{"compound": "AgF6Pt", "space_group": "R-3", "system": "P-1 symmetry prior to optimization", "method": "DFT-r2SCAN", "volumetric mass density [g cm⁻³]": 6.365, "mean distance to the closest neighbouring atom [Å]": 1.977, "cell length a [Å]": 5.066, "unit-cell edge length c [Å]": 14.68, "shortest distance between platinum and a neighbouring atom [Å]": 1.935}
{"compound": "Cu3LuO12V4", "space_group": "Im-3", "method": "mTASK", "near-Fermi-level density of states (DOS, window half-width ≈ 0.4 eV) [states/eV per atom]": 0.328, "spin polarisation near the Fermi level [%]": 98.91, "largest single-site spin moment (m_max) [μ_B]": 1.299}